DFT results

PW91 run on InScO3 [P63/mmc, hexagonal] finished: wavenumber of the lowest-lying optical phonon at the Brillouin zone centre (negative if imaginary) = 77.39 cm-1
MACE-MPA-0 (machine-learned potential) run on HgZnSeTe [R3m, rhombohedral], -3% uniaxial strain along [0001] finished: wavenumber of the lowest-lying optical phonon at the Brillouin zone centre (negative if imaginary) = 26.40 cm-1
PET-OMat-S (machine-learned potential) run on NaLiAu2Se2 [P4mm, tetragonal] finished: wavenumber of the lowest-lying optical phonon at the Brillouin zone centre (negative if imaginary) = -78.84 cm-1
PET-OMat-S (machine-learned potential) run on WMoV2O8 [Cmmm, orthorhombic] (remark: doubtful: it relaxed to a cell whose proportions differ from the given one's by over 8%) finished: wavenumber of the lowest-lying optical phonon at the Brillouin zone centre (negative if imaginary) = 133.1 cm-1